Compound & Case & Method & Remark & Initial-state O 1s binding-energy shift (relative to its element's mean in the defect-free film) [eV] & Initial-state O 1s binding-energy shift (relative to the same atom without the defect) [eV] \\
\hline
non-crystalline InGaZnO4 & O atom (bonded to 1 In, 1 Ga and 2 Zn; 2.72 Å from the defect) at interstitial H (charge -1; as H on metal; nearest metals Zn at 1.8 Å, In at 2.0 Å, Ga at 2.8 Å, Ga at 3.1 Å and In at 3.2 Å) & DFT (r2SCAN) & not checked against measurements; a learned potential made the glass; usually not the lowest form at this charge; without the cell's charged background, about 0.2 eV higher per unit of positive charge; with the core hole its sign may differ & 0.27 & 0.15 \\